Computed values

According to r2SCAN+rVV10, PbBiO2I in I4mm has a net moment of 0.00 μB/atom. At the r²SCAN level, trigonal BaSi4O9 in #150 shows a bulk modulus of 121 GPa.